DFT results

Cu (space group Fm3̄m), random substitution of copper by nickel, defect-to-lattice-site ratio 25.0:100 / PBEsol / shortest distance from Ni to the nearest Ni 2.42 Å / shortest distance from Ni to the nearest Cu 2.44 Å / shortest distance from Cu to the nearest Cu 2.46 Å